FeNi2O4 (Fd-3m), +0.8% biaxial strain in the (001) plane / GGA-PBE (remark: doubtful) / density: 5.890 g/cm³ / mean distance to the nearest neighbour: 1.861 Å / shortest distance from O to its first shell of neighbours: 1.811 Å / longest distance from O to its first shell of neighbours: 2.006 Å / strain normal to the (001) plane: -1.342 %